We ran r2SCAN+rVV10 on initially bare GaAs(110), after adsorbing 8.9 HCl per nm² (1.35 nm² cell) (remark: a rebuilt layer, which a real surface needn't reach; from a provisional projection) and found that its mean ICOHP of the intact Ga–As back bonds before modification, for surface Ga bonded to 1 Cl of the added atoms is -5.17 eV and its final-state average ICOHP of the unbroken back bonds to As of surface Ga atoms having 1 added Cl neighbours is -4.94 eV. When Cl-covered In₀.₅Ga₀.₅As(110) at a coverage of 16.5 Cl atoms/nm², starting from the clean surface (lateral cell area of 1.46 nm²) is calculated with r2SCAN+rVV10 (remark: a rebuilt layer, which a real surface needn't reach; from a provisional projection; the alloy is an ordered stand-in), the mean ICOHP of the intact Ga–As back bonds before modification, for surface Ga bonded to 1 Cl of the added atoms is -4.81 eV and the final-state average ICOHP of the unbroken back bonds to As of surface Ga atoms having 1 added Cl neighbours is -5.16 eV.